Simulation summary

formula; space group; case; method; acceptor charge transition level referenced to the VBM [eV]; depth of the defect's deepest level from the nearer band edge [eV]
SrCaZn2As3; C2/m; interstitial S; r²SCAN, against HSE06's band edges; 0.73; 0.11